| Formula | Space group | System | Method | Remark | Result |
|---|---|---|---|---|---|
| AlGa₃Rh₄La₂ | C222 | Ga-site Li (5-fold site), sublattice concentration 1/9 | DFT-r2SCAN | - | density of states within about 0.4 eV of the Fermi level 0.505 states/eV per atom |
| WMo2CrN4 | P3m1 | - | AM05 | doubtful: the average over energy may be far from the value at the Fermi level itself, and can even change the other way | density of states within about 0.4 eV of the Fermi level 0.507 states/eV per atom |
| Cu₃Fe₄LaO₁₂ | Im3̄ | neutral vacancy on the O sublattice, 40-site supercell | DFT-r2SCAN | doubtful | density of states within about 0.4 eV of the Fermi level 0.205 states/eV per atom; spin polarisation near the Fermi level 13.71 %; net spin moment of the cell 29.94 μB; largest spin moment on one atom 3.695 μB |
| Au₈ScHf₅ | Amm2 | - | r2SCAN+SOC | doubtful: the average over energy may be far from the value at the Fermi level itself, and can even change the other way | density of states within about 0.4 eV of the Fermi level 0.555 states/eV per atom |
| PdTa | P4/nmm | - | DFT-PBEsol | - | density of states within about 0.4 eV of the Fermi level 0.609 states/eV per atom |
| In₇Pd₃ | Im3̄m | In-site Na (7-fold site), sublattice concentration 1/28 | DFT (LDA) | doubtful | density of states within about 0.4 eV of the Fermi level 0.279 states/eV per atom |
| Ti2ZnN | P63/mmc | Pb substituting for Ti, 1 in 16 | DFT-r2SCAN | - | density of states within about 0.4 eV of the Fermi level 0.460 states/eV per atom |
| Ti2NbPd8 | C2/m | - | r2SCAN+D3(BJ)-ATM | - | density of states within about 0.4 eV of the Fermi level 0.543 states/eV per atom |
| Ruddlesden–Popper Cr₃Sr₄O₁₀ | - | - | DFT-r2SCAN | not the ground state; doubtful | density of states within about 0.4 eV of the Fermi level 0.445 states/eV per atom; spin polarisation near the Fermi level 99.96 % |
| 4Hb-tantalum disulphide | P6₃/mmc | Ta-site Li (site 2 of 2), sublattice concentration 1/12 | HSE06+D3(BJ) | - | density of states within about 0.4 eV of the Fermi level 0.325 states/eV per atom |
| In₂Pd₉La | P4/mmm | - | DFT-HSE06 | - | density of states within about 0.4 eV of the Fermi level 0.369 states/eV per atom |
| FeSi-type AlPd | - | Pd-site Mn, sublattice concentration 1/32 | DFT-r2SCAN | - | density of states within about 0.4 eV of the Fermi level 0.217 states/eV per atom; spin polarisation near the Fermi level -8.59 %; net spin moment of the cell 4.245 μB; largest spin moment on one atom 3.935 μB |
| Ga₂PtMg₆ | P31m | - | DFT-HSE06 | - | density of states within about 0.4 eV of the Fermi level 0.297 states/eV per atom |
| Bi₃Se₄ | R3̄m | - | r2SCAN+D3(BJ) | - | density of states within about 0.4 eV of the Fermi level 0.357 states/eV per atom |
| chromium disulfide | Pa3̄ | S-site Cl, Cl doping level: 6.25% | DFT-PBEsol | - | density of states within about 0.4 eV of the Fermi level 0.353 states/eV per atom; spin polarisation near the Fermi level -50.73 %; net spin moment of the cell 16.91 μB; largest spin moment on one atom 2.233 μB |
| Y₂PTe | P6₃/mmc | Y-site Dy, sublattice concentration 1/16 | DFT-PBEsol | - | density of states within about 0.4 eV of the Fermi level 0.520 states/eV per atom; spin polarisation near the Fermi level -26.09 %; net spin moment of the cell 4.579 μB; largest spin moment on one atom 4.620 μB |
| Au3Ag2 | P4/m | neutral Ag-on-Au antisite (next to 8 Ag and 4 Au), 30-atom cell | OFR2 | - | density of states within about 0.4 eV of the Fermi level 0.259 states/eV per atom |
| Ru3CoRh2Al6 | Cmmm | neutral Ru vacancy (site 1 of 2), 36-atom cell | DFT-HSE06 | - | density of states within about 0.4 eV of the Fermi level 0.237 states/eV per atom |
| Pd12Sn3Bi | P4/mmm | neutral Pd interstitial, 32-atom cell | DFT-r2SCAN | - | density of states within about 0.4 eV of the Fermi level 0.301 states/eV per atom |
| AlRu₂Nb | Fm3̄m | Al-site Bi, sublattice concentration 1/8 | DFT-PBEsol | - | density of states within about 0.4 eV of the Fermi level 0.529 states/eV per atom |
| VTi₃C₂P₂ | P3m1 | neutral P antisite on the C site (next to 3 Ti and 3 V), 32-site supercell | r2SCAN+D3(BJ) | - | density of states within about 0.4 eV of the Fermi level 0.380 states/eV per atom |
| NiHfP | P6̄m2 | - | MS1 | - | density of states within about 0.4 eV of the Fermi level 0.472 states/eV per atom |
| VInCGe | - | two-dimensional crystal | MS2 | - | density of states within about 0.4 eV of the Fermi level 0.516 states/eV per atom |
| Mn₂Y₃Ge₇ | Cmmm | - | DFT-HSE06 | - | density of states within about 0.4 eV of the Fermi level 0.392 states/eV per atom |
| Ag5Cu3 | P4mm | Cd substituting for Cu (site 1 of 3), 1 in 12 | DFT-PBEsol | - | density of states within about 0.4 eV of the Fermi level 0.282 states/eV per atom |
| In₃Cu₃Ni₄ | P3̄m1 | Cu-site Zn (6-fold site), sublattice concentration 1/9 | r2SCAN-L | - | density of states within about 0.4 eV of the Fermi level 0.579 states/eV per atom |
| NbTa₄VC₆ | P3m1 | neutral vacancy on the Nb sublattice, 48-site supercell | HSEsol | - | density of states within about 0.4 eV of the Fermi level 0.246 states/eV per atom |
| Mg6In2Ga | P-62m | Cd substituting for In, 1 in 6 | DFT-r2SCAN | doubtful | density of states within about 0.4 eV of the Fermi level 0.291 states/eV per atom |
| Ba2Ag3In4Ga | C222 | - | DFT (LDA) | - | density of states within about 0.4 eV of the Fermi level 0.554 states/eV per atom |
| Sc₄Si₃ | I4̄3d | - | DFT-PBEsol | - | density of states within about 0.4 eV of the Fermi level 0.521 states/eV per atom |
| Lu₁₂AsPS₈ | Amm2 | - | DFT-r2SCAN | - | density of states within about 0.4 eV of the Fermi level 0.473 states/eV per atom |
| Ni₃PtGe₄ | Pm | Ni-site Cu (site 2 of 3), Cu doping level: 16.7% | DFT-PBEsol | - | density of states within about 0.4 eV of the Fermi level 0.333 states/eV per atom |